HfZrSiGeO8 (I-4) by r2SCAN (remark: doubtful: it includes the strain energy of another functional's geometry) → mixing enthalpy with respect to I$\bar{4}$ HfZrGe$_{2}$O$_{8}$ and I$\bar{4}$ HfZrSi$_{2}$O$_{8}$ 4.554 meV atom⁻¹